trigonal PbCdZnF6 (space group P-31c) | r2SCAN | electron density-of-states effective mass: 0.63 mₑ | 300 K effective density of conduction-band states NC: 1.2e+19 cm⁻³ | energy separation to the next conduction band: 0.82 eV | effective hole mass: 1.4 mₑ | valence-band density-of-states effective mass: 2.1 mₑ | 300 K effective density of valence-band states NV: 7.6e+19 cm⁻³
monoclinic AcSeS (space group P21/c) | r2SCAN+rVV10 | electron density-of-states effective mass: 0.39 mₑ | 300 K effective density of conduction-band states NC: 6.2e+18 cm⁻³ | energy separation to the next conduction band: 0.91 eV | effective hole mass: 0.24 mₑ | valence-band density-of-states effective mass: 1.6 mₑ | 300 K effective density of valence-band states NV: 5.3e+19 cm⁻³
tetragonal Rb3Mn2Cl2F5 (space group I4/mmm) | r2SCAN+U | electron density-of-states effective mass: 0.48 mₑ | 300 K effective density of conduction-band states NC: 8.3e+18 cm⁻³ | energy of the next same-spin conduction band above the lowest conduction band: 0.72 eV | effective hole mass: 15 mₑ | valence-band density-of-states effective mass: 14 mₑ | 300 K effective density of valence-band states NV: 1.3e+21 cm⁻³
tetragonal BaYCuCoO5 (space group P4mm) | r2SCAN+U | electron density-of-states effective mass: 2.3 mₑ | 300 K effective density of conduction-band states NC: 8.6e+19 cm⁻³ | energy of the next same-spin conduction band above the lowest conduction band: 0.77 eV | effective hole mass: 0.56 mₑ | valence-band density-of-states effective mass: 2.6 mₑ | 300 K effective density of valence-band states NV: 1.1e+20 cm⁻³
tetragonal CaAg2F8 (space group P4/mcc) | r2SCAN | electron density-of-states effective mass: 2.5 mₑ | 300 K effective density of conduction-band states NC: 1e+20 cm⁻³ | energy separation to the next conduction band: 0.10 eV | effective hole mass: 3.6 mₑ | valence-band density-of-states effective mass: 4.0 mₑ | 300 K effective density of valence-band states NV: 2e+20 cm⁻³
orthorhombic La2AgGaSe5 (space group Cmc21) | r2SCAN+rVV10 | electron density-of-states effective mass: 0.68 mₑ | 300 K effective density of conduction-band states NC: 1.4e+19 cm⁻³ | energy separation to the next conduction band: 0.30 eV | effective hole mass: 1.6 mₑ | valence-band density-of-states effective mass: 3.6 mₑ | 300 K effective density of valence-band states NV: 1.7e+20 cm⁻³
rhombohedral AcMo(BO3)2 (space group R-3) | r2SCAN+U | electron density-of-states effective mass: 2.6 mₑ | 300 K effective density of conduction-band states NC: 1.1e+20 cm⁻³ | energy of the next same-spin conduction band above the lowest conduction band: 0.81 eV | energy distance to the bottom of the conduction band of opposite spin: 0.17 eV | effective hole mass: 2.6 mₑ | valence-band density-of-states effective mass: 3.9 mₑ
triclinic ErWO4Br (space group P-1) | r2SCAN | electron density-of-states effective mass: 1.7 mₑ | 300 K effective density of conduction-band states NC: 5.4e+19 cm⁻³ | energy separation to the next conduction band: 0.15 eV | effective hole mass: 1.2 mₑ | valence-band density-of-states effective mass: 5.8 mₑ | 300 K effective density of valence-band states NV: 3.5e+20 cm⁻³
monoclinic K2Tl2SnCl6 (space group C2/m) | r2SCAN+rVV10 | electron density-of-states effective mass: 0.78 mₑ | 300 K effective density of conduction-band states NC: 1.7e+19 cm⁻³ | energy separation to the next conduction band: 0.70 eV | effective hole mass: 1.9 mₑ | valence-band density-of-states effective mass: 4.0 mₑ | 300 K effective density of valence-band states NV: 2e+20 cm⁻³
Ag4NiF6 (space group P4/mnc) | r2SCAN+U | electron density-of-states effective mass: 0.39 mₑ | 300 K effective density of conduction-band states NC: 6.1e+18 cm⁻³ | energy of the next same-spin conduction band above the lowest conduction band: 2.55 eV | energy distance to the bottom of the conduction band of opposite spin: 0.02 eV | effective hole mass: 5.8 mₑ | valence-band density-of-states effective mass: 6.9 mₑ
monoclinic BaSe2 (space group C2/m) | r2SCAN+rVV10 | electron density-of-states effective mass: 1.5 mₑ | 300 K effective density of conduction-band states NC: 4.6e+19 cm⁻³ | energy separation to the next conduction band: 0.98 eV | effective hole mass: 0.31 mₑ | valence-band density-of-states effective mass: 0.96 mₑ | 300 K effective density of valence-band states NV: 2.4e+19 cm⁻³
monoclinic Fr4AmO4 (space group C2/m) | r2SCAN+rVV10 | electron density-of-states effective mass: 4.2 mₑ | 300 K effective density of conduction-band states NC: 2.2e+20 cm⁻³ | energy of the next same-spin conduction band above the lowest conduction band: 0.32 eV | energy distance to the bottom of the conduction band of opposite spin: 0.25 eV | effective hole mass: 1.5 mₑ | valence-band density-of-states effective mass: 3.6 mₑ
monoclinic C7H15BrN2O (space group P21) | r2SCAN+rVV10 | electron density-of-states effective mass: 2.6 mₑ | 300 K effective density of conduction-band states NC: 1e+20 cm⁻³ | energy separation to the next conduction band: 0.00 eV | effective hole mass: 13 mₑ | valence-band density-of-states effective mass: 13 mₑ | 300 K effective density of valence-band states NV: 1.1e+21 cm⁻³
cubic RaSrCaMoO6 (space group F-43m) | r2SCAN | electron density-of-states effective mass: 2.3 mₑ | 300 K effective density of conduction-band states NC: 8.9e+19 cm⁻³ | energy separation to the next conduction band: 0.81 eV | effective hole mass: 2.5 mₑ | valence-band density-of-states effective mass: 8.3 mₑ | 300 K effective density of valence-band states NV: 6e+20 cm⁻³
triclinic TlAc2OsO8 (space group P-1) | r2SCAN | electron density-of-states effective mass: 2.4 mₑ | 300 K effective density of conduction-band states NC: 9.5e+19 cm⁻³ | energy of the next same-spin conduction band above the lowest conduction band: 0.18 eV | effective hole mass: 7.0 mₑ | valence-band density-of-states effective mass: 7.0 mₑ | 300 K effective density of valence-band states NV: 4.6e+20 cm⁻³
CsAg2BiS3 (space group P21/c) | r2SCAN+rVV10 | electron density-of-states effective mass: 0.43 mₑ | 300 K effective density of conduction-band states NC: 7.1e+18 cm⁻³ | energy separation to the next conduction band: 0.61 eV | effective hole mass: 1.3 mₑ | valence-band density-of-states effective mass: 3.4 mₑ | 300 K effective density of valence-band states NV: 1.6e+20 cm⁻³
RbTaH2Cl8 (space group P-1) | r2SCAN+rVV10 | electron density-of-states effective mass: 5.7 mₑ | 300 K effective density of conduction-band states NC: 3.4e+20 cm⁻³ | energy separation to the next conduction band: 0.04 eV | effective hole mass: 5.2 mₑ | valence-band density-of-states effective mass: 9.1 mₑ | 300 K effective density of valence-band states NV: 6.9e+20 cm⁻³
cubic Li6NiF8 (space group Fm-3m) | r2SCAN+U | electron density-of-states effective mass: 9.8 mₑ | 300 K effective density of conduction-band states NC: 7.7e+20 cm⁻³ | energy of the next same-spin conduction band above the lowest conduction band: 0.01 eV | effective hole mass: 5.3 mₑ | valence-band density-of-states effective mass: 6.6 mₑ | 300 K effective density of valence-band states NV: 4.3e+20 cm⁻³
monoclinic Cu2F5 (space group C2/c) | r2SCAN | electron density-of-states effective mass: 3.0 mₑ | 300 K effective density of conduction-band states NC: 1.3e+20 cm⁻³ | energy of the next same-spin conduction band above the lowest conduction band: 0.40 eV | effective hole mass: 2.8 mₑ | valence-band density-of-states effective mass: 7.9 mₑ | 300 K effective density of valence-band states NV: 5.5e+20 cm⁻³
Li3CeY2S6 (space group C2/m) | r2SCAN | electron density-of-states effective mass: 0.88 mₑ | 300 K effective density of conduction-band states NC: 2.1e+19 cm⁻³ | energy of the next same-spin conduction band above the lowest conduction band: 0.28 eV | energy distance to the bottom of the conduction band of opposite spin: 0.07 eV | valence-band density-of-states effective mass: 23 mₑ | 300 K effective density of valence-band states NV: 2.7e+21 cm⁻³
triclinic C16H11Cl2NOS (space group P-1) | r2SCAN+rVV10 | electron density-of-states effective mass: 9.6 mₑ | 300 K effective density of conduction-band states NC: 7.5e+20 cm⁻³ | energy separation to the next conduction band: 0.00 eV | effective hole mass: 49 mₑ | valence-band density-of-states effective mass: 12 mₑ | 300 K effective density of valence-band states NV: 1e+21 cm⁻³
monoclinic Ba2Ti3S8 (space group C2/m) | r2SCAN+rVV10 | electron density-of-states effective mass: 2.6 mₑ | 300 K effective density of conduction-band states NC: 1e+20 cm⁻³ | energy separation to the next conduction band: 0.26 eV | effective hole mass: 0.86 mₑ | valence-band density-of-states effective mass: 2.2 mₑ | 300 K effective density of valence-band states NV: 7.9e+19 cm⁻³
orthorhombic Ba5ZrN4F2 (space group Amm2) | r2SCAN | electron density-of-states effective mass: 0.68 mₑ | 300 K effective density of conduction-band states NC: 1.4e+19 cm⁻³ | energy separation to the next conduction band: 0.80 eV | effective hole mass: 1.4 mₑ | valence-band density-of-states effective mass: 2.4 mₑ | 300 K effective density of valence-band states NV: 9e+19 cm⁻³
Na2UGeSe4 (space group P2/m) | r2SCAN+rVV10 | electron density-of-states effective mass: 4.2 mₑ | 300 K effective density of conduction-band states NC: 2.2e+20 cm⁻³ | energy of the next same-spin conduction band above the lowest conduction band: 0.13 eV | effective hole mass: 1.6 mₑ | valence-band density-of-states effective mass: 4.6 mₑ | 300 K effective density of valence-band states NV: 2.5e+20 cm⁻³
defect chalcopyrite HgAl2Se4 | r2SCAN | electron density-of-states effective mass: 0.21 mₑ | 300 K effective density of conduction-band states NC: 2.4e+18 cm⁻³ | energy separation to the next conduction band: 1.65 eV | effective hole mass: 1.6 mₑ | valence-band density-of-states effective mass: 6.0 mₑ | 300 K effective density of valence-band states NV: 3.7e+20 cm⁻³
KTlZrS3 (space group P21/m) | r2SCAN+rVV10 | electron density-of-states effective mass: 2.2 mₑ | 300 K effective density of conduction-band states NC: 8.1e+19 cm⁻³ | energy separation to the next conduction band: 0.11 eV | effective hole mass: 0.67 mₑ | valence-band density-of-states effective mass: 1.5 mₑ | 300 K effective density of valence-band states NV: 4.7e+19 cm⁻³
hexagonal Tb3CoGaS7 (space group P63) | r2SCAN | electron density-of-states effective mass: 4.4 mₑ | 300 K effective density of conduction-band states NC: 2.3e+20 cm⁻³ | energy of the next same-spin conduction band above the lowest conduction band: 0.48 eV | effective hole mass: 5.0 mₑ | valence-band density-of-states effective mass: 4.5 mₑ | 300 K effective density of valence-band states NV: 2.4e+20 cm⁻³
monoclinic Na2Ca3US6 (space group C2/m) | r2SCAN | electron density-of-states effective mass: 6.3 mₑ | 300 K effective density of conduction-band states NC: 3.9e+20 cm⁻³ | energy of the next same-spin conduction band above the lowest conduction band: 0.06 eV | effective hole mass: 12 mₑ | valence-band density-of-states effective mass: 9.3 mₑ | 300 K effective density of valence-band states NV: 7.1e+20 cm⁻³
Na3NpPu3S8 (space group R-3m) | r2SCAN+rVV10 | electron density-of-states effective mass: 5.0 mₑ | 300 K effective density of conduction-band states NC: 2.8e+20 cm⁻³ | energy of the next same-spin conduction band above the lowest conduction band: 0.02 eV | energy distance to the bottom of the conduction band of opposite spin: 0.35 eV | effective hole mass: 11 mₑ | valence-band density-of-states effective mass: 8.5 mₑ
tetragonal SrCaGe2N4 (space group I-4) | r2SCAN | electron density-of-states effective mass: 0.32 mₑ | 300 K effective density of conduction-band states NC: 4.5e+18 cm⁻³ | energy separation to the next conduction band: 0.97 eV | effective hole mass: 1.2 mₑ | valence-band density-of-states effective mass: 1.5 mₑ | 300 K effective density of valence-band states NV: 4.8e+19 cm⁻³
triclinic C12H32CuF2N4O4 (space group P-1) | r2SCAN+rVV10 | electron density-of-states effective mass: 13 mₑ | 300 K effective density of conduction-band states NC: 1.1e+21 cm⁻³ | energy of the next same-spin conduction band above the lowest conduction band: 2.50 eV | energy distance to the bottom of the conduction band of opposite spin: 2.49 eV | effective hole mass: 36 mₑ | valence-band density-of-states effective mass: 9.7 mₑ
orthorhombic BaCu2S2 (space group Fddd) | r2SCAN | electron density-of-states effective mass: 0.83 mₑ | 300 K effective density of conduction-band states NC: 1.9e+19 cm⁻³ | energy separation to the next conduction band: 0.00 eV | effective hole mass: 0.95 mₑ | valence-band density-of-states effective mass: 1.9 mₑ | 300 K effective density of valence-band states NV: 6.5e+19 cm⁻³